Computed values

GGA-PBEsol gives Th3P4-type Hf3N4 a bulk modulus of 252 GPa. When it is measured, the bulk modulus is 227 GPa (cubic (c-Hf3N4)). PBE0 gives zincblende CdS a bulk modulus of 60 GPa. As measured, CdS (P63mc) has a bulk modulus of 59 GPa.